{"compound": "Ge", "space_group": "Fd-3m", "system": "ordered alloy with As on 1 of 16 Ge sites, neutral Ge15As cell of symmetry F-43m, in tension along [111], other stresses relaxed", "method": "RPBE", "true stress σ at a tensile strain of 1% [GPa]": 0.78, "true stress σ at a tensile strain of 2.5% [GPa]": 2.06, "true stress σ at a tensile strain of 5% [GPa]": 4.11, "true stress σ at a tensile strain of 7.5% [GPa]": 5.85, "true stress σ at a tensile strain of 10% [GPa]": 7.51, "true stress σ at a tensile strain of 12.5% [GPa]": 8.61}